Computed values

ωB97X-D3(BJ) run on the reactant complex of the gas-phase protolysis Sn(OH)Cl3 + H2O → Sn(OH)2Cl2 + HCl, singlet finished: r(Sn–Cl) of the scissile bond = 2.31 Å, MBO of the Sn–Cl bond that breaks in the reaction = 0.97, r(H–O) of the scissile bond = 0.97 Å, MBO of the H–O bond that breaks in the reaction = 0.96, Sn-O bond distance (bond that forms during the reaction) = 2.38 Å, Sn–O Mayer BO (bond made in the reaction) = 0.36
ωB97X-D3(BJ) run on SnCl2 + SiF4 → SnClF + SiClF3 TS (ligand exchange, gas phase), 2-step reaction in the singlet state, step 1 finished: r(Sn–Cl) of the scissile bond = 2.55 Å, MBO of the Sn–Cl bond that breaks in the reaction = 0.56, r(Si–F) of the scissile bond = 1.74 Å, MBO of the Si–F bond that breaks in the reaction = 0.76, Sn-F bond distance (bond that forms during the reaction) = 2.23 Å, Sn–F Mayer BO (bond made in the reaction) = 0.28